When the decomposition of surface-bound CH3C(CH)O to surface-bound CH3CCH and oxygen adatom on Ir(100) is calculated with RPBE//rev-vdW-DF2 (remark: not checked against measurements), the reaction energy relative to isolated adsorbed species, without coadsorbate interactions is -0.37 eV.

We ran HSE on N_O-H complex near the a-SiO2/a-InGaZnO4 interface (1.1 angstroms inside the InGaZnO4 (amorphous) from interface 2) (remark: one site in one model; includes a wider rearrangement of the stack; an unsure charge correction; the passivant doesn't stay bonded at the defect; not checked against measurements) and found that its ΔE_pass relative to H2 molecules, E_F at mid-gap of a-InGaZnO4 (negative = exothermic) is -0.94 eV.

When one Ar atom in MgSiO3 with an amorphous structure (at one cell's bottleneck, in a ring of 2 Mg, 4 Si and 6 O atoms, centred 1.75 Å from the nearest atom of the undisturbed glass, closest contact Ar to O 2.41 Å) is calculated with rev-vdW-DF2 on r²SCAN+rVV10 geometries (remark: not checked against measurements; a learned potential made the glass), the permeation energy barrier ΔE_perm (top of the easiest pathway through the glass, with the free gas as zero) is 3.56 eV and the E_TS − E_min for diffusion (TS: highest point of the easiest path through the glass, min: lowest-energy site) is 2.69 eV.

When the gas-phase dissociative ionization e⁻ + ScH(OiPr)2 → Sc(OiPr)2 + H⁺ + 2 e⁻ is calculated with PBE0-D3(BJ)//ωB97X-D3(BJ) (remark: not checked against measurements), the 0 K thermochemical threshold energy is 16.54 eV.

We ran HSE06 ΔSCF on r²SCAN+rVV10 geometries on a Br atom (bonded to Si) of intact adsorbed SiBr4 on surface-hydroxylated m-HfO2(-111) (2.3 OH_t and 2.3 OH_br per nm²) (areal coverage of 0.76 per square nanometer) (remark: not checked against measurements; partly dissociated, with a bond stretched by over 18%; at best metastable, as a reacted form is lower) and found that its E_B(Br 3d5/2) − E_B(Br 3d5/2, Br bonded to Si in SiBr4 gas) is -2.68 eV.

We ran r²SCAN+rVV10 on rev-vdW-DF2 geometries on an ordered monolayer of the carboxylic acid C8H8O2 (R-COOH → RCOO* + ½ H2, R = benzyl) on pristine Rh(111) (grafting density 3.22 molecules/nm², 1 per simulation cell) (remark: this kind of calculation missed its lab check; such changes were mostly too negative) and found that its overlayer-induced change in work function ΔW is -1.17 eV.

When H diffusion along the coincidence interface of Ir(111) with two sheets of graphene (commensurate 13:16 surface cells, θ = 13.9°, ε(graphene) = -0.5%, -0.5%) is calculated with r²SCAN+rVV10 (remark: the same calculation in r2SCAN missed its lab check; an idealized interface), the relative energy of substitutional H, referenced to the most stable H state there is 1.47 eV and the excess energy of H on an interstitial site over the most favorable H configuration there is 0.00 eV.

When a Ga atom (bonded to 5 O; 2.89 Å from the defect) at interstitial H (charge +1; as a hydroxyl; nearest metals In at 2.5 Å, In at 2.6 Å, Ga at 2.9 Å, In at 3.2 Å and In at 3.5 Å) in low-density amorphous InGaZnO4 (5.53 g/cm³) is calculated with LAK on r²SCAN geometries (remark: such values missed their lab check; a learned potential made the glass), the ⁷¹Ga C_Q is 5.6 MHz.

We ran HSE on a vacancy–H defect pair (V_Si–H_i) in β-N4Si3 (P63/m) (M_tot = 1 μ_B at q = -2, M_tot = 0 μ_B at q = -3) (remark: one charge is never the lowest (negative U); such values missed their lab check) and found that its Franck–Condon shift d_FC in charge state -2, from the geometry of charge state -3 is 0.67 eV, its S (q = -2, from the q = -3 geometry) is 10, its effective harmonic phonon energy of the q = -2 potential energy curve in the -2/-3 configuration coordinate diagram is 53 meV, its Franck–Condon shift d_FC in charge state -3, from the geometry of charge state -2 is 0.88 eV, its S (q = -3, from the q = -2 geometry) is 13 and its effective harmonic phonon energy of the q = -3 potential energy curve in the -2/-3 configuration coordinate diagram is 58 meV.

When the association complex formed by Mo(C2H5)Cl3 and Zn(C2H5)2 in the gas phase before they exchange ligands to yield Mo(C2H5)2Cl2 and Zn(C2H5)Cl (triplet electronic state) is calculated with ωB97X-V, the Hirshfeld charge of the first reactant fragment is -0.06 e and the net spin population on the first reactant fragment is 1.93.

We ran r²SCAN ΔSCF on HSE06 geometries on an In atom (bonded to 6 O at 2.06 to 2.41 Å; 2.3 Å from the defect's centre; 5.4 Å into the amorphous InGa3Zn2O8 from the other interface) at an O vacancy (charge 0; 6.5 Å into the amorphous InGa3Zn2O8 from the interface) in a stack of amorphous Al2O3 on amorphous InGa3Zn2O8 (remark: atoms' shifts narrowly missed their lab check; one small model of the interface) and found that its In 3d binding energy shift with respect to the same atom without the defect is 0.08 eV.

We ran HSE on an N dangling bond (backed by three Ga) with S in place of the N near the interface of SiO2 on the polar faces of Al0.25Ga0.75N (1.1 Å into the Al0.25Ga0.75N from interface 2, the N face, (000-1), of Al0.25Ga0.75N against SiO2) (remark: one site in one model; a metastable level; this method missed its lab check) and found that its +1/0 trap level above the Al0.25Ga0.75N valence band edge is 0.79 eV.

We ran r²SCAN on the 18 O atoms (those within 4 Å of the defect) at an O vacancy holding one H (charge -1; as H on metal; the missing O was bonded to 4 Ga; nearest metals Ga at 1.4 Å, Ga at 1.8 Å, Ga at 2.3 Å, Ga at 2.5 Å and Ga at 3.3 Å) in amorphous indium gallium oxide with an atomic In:Ga ratio of 1:5 (remark: not checked against measurements; a learned potential made the glass; it may ionize in a larger cell; metals trap two of the electrons, and in HSE06 such forms are almost never as stable as charge +1; without the cell's charged background, about 0.2 eV higher per unit of positive charge) and found that its mean initial-state O 1s core-level shift (CLS) in binding energy vs. the same atoms without the defect is -0.18 eV.

We ran HSEsol on Zn on In's site next to Zr on In's site in bixbyite In2O3 (Ia-3) (in its lowest form at each charge) (remark: the pair may not be bound; not checked against measurements) and found that its relaxation volume for q = +2, E_F at the VBM is -1.5 Å3 and its relaxation volume in charge state +2 with the Fermi level at the conduction band minimum is 9.7 Å3.

We ran transition-state theory on r²SCAN+rVV10 with PBEsol's prefactor on a single Mg adatom at a close-packed step of Ta(110) (remark: this method missed its lab check on barriers; the program warned about an electronic state; the slab's magnetism may be an artefact; only a scale, as the barrier is under 3 kT) and found that its adatom jump rate per path on the terrace at 250 °C is 1.4e+11 s⁻¹ and its adatom jump rate per path on the terrace at 400 °C is 2.5e+11 s⁻¹.

When a Ga atom (bonded to 4 O; 3.77 Å from the defect) at interstitial H (charge -1; as H on metal; nearest metals Ga at 1.5 Å, Ga at 2.5 Å, Ga at 3.0 Å, Ga at 3.1 Å and Ga at 3.3 Å) in amorphous indium gallium oxide with an atomic In:Ga ratio of 1:2 is calculated with r²SCAN (remark: such values missed their lab check; a learned potential made the glass; usually not the lowest form at this charge), the ⁷¹Ga C_Q is -27.5 MHz and the EFG asymmetry parameter η is 0.43.